DFT results

With HSE03, we obtain for rhombohedral HgZn4Se3Te2 (R3m) a theoretical band gap of 0.3 eV.